When NbTaO5 in #25 ((100)-plane biaxial strain: +2%) is calculated with GGA-PBE, the volume is 14.6 Å³/atom. We ran GGA-PBEsol on Sn2GeSi5 in #6 ((100)-plane biaxial strain: +1.5%) and found that its volume is 24.6 Å³/atom. When Cu3PS4 in #6 ((001)-plane biaxial strain: +0.8%) is calculated with r²SCAN, the lattice constant a is 5.960 Å, the lattice constant b is 3.976 Å, the lattice constant c is 5.943 Å, the density is 4.127 g/cm³, the mean distance to the nearest neighbour is 2.178 Å and the shortest distance from Cu to its first shell of neighbours is 2.225 Å. When ZrS2 in Fm-3m is calculated with GGA-PBE, the elastic constant C11 is 210.6 GPa, the elastic constant C12 is 50.59 GPa and the elastic constant C44 is -3.84 GPa.